Calculated properties

r2SCAN+rVV10 run on amorphous HfO2 with 6.7 OH per 100 Å² of surface, full inhibitor layer of FC6H4NH2 (bound by FC6H4NH2 + OH* → C6H5NF* + H2O), surface cell area 1.19 nm², 3.3 molecules nm⁻² (remark: one patch of a glass that a learned potential made; some protons have moved) finished: mean length of the N-Hf bonds to the surface = 2.36 Å, mean length of the C-Hf bonds to the surface = 2.80 Å, mean Bader charge of a molecule's largest adsorbed fragment = -0.49 e, change in the cell's dipole moment from the uninhibited surface (positive if its positive end points outward) = -0.44 e Å